Calculated properties

tetragonal SrNiOS (P4/nmm) was studied in r2SCAN, where its shear modulus equals 27.2 GPa, its Young's modulus equals 73.2 GPa, its Poisson ratio equals 0.34, its density equals 4.69 g/cm³, its hydrostatic bulk modulus equals 73.8 GPa and its universal anisotropy index equals 9.8.